Simulation summary

Task: estimate the LDA result for the Co-Rh-Pt-Al compound CoRhPtAl₄ (space group C2/m, no. 12) (remark: doubtful: it includes the strain energy of another functional's geometry).
Answer: energy of mixing from Co2PtAl4 and Rh2PtAl4 in the R-3m structure 7.180 meV/atom

Task: estimate the LDA result for the Co-Rh-Pt-Al compound Co₃RhPt₂Al₈ (space group Cm, no. 8) (remark: doubtful: it includes the strain energy of another functional's geometry).
Answer: energy of mixing from Co2PtAl4 and Rh2PtAl4 in the R-3m structure 5.033 meV/atom